r²SCAN run on NaAg3HfTe4 (P-43m, no. 215), (100)-oriented surface finished: surface energy = 0.3 J/m²